Calculated properties

CoPtGeSi (Pmm2)
functional: PET-OMat-S (machine-learned potential)
volume: 13.9 Å³/atom